Q: What does HSE06 give for Sr3P14 [No. 14]?
A: The calculated minimum direct band gap is 2.58 eV.

Q: What does HSE06 give for Sr2BeN2 [C2/m]?
A: The calculated minimum direct band gap is 1.96 eV.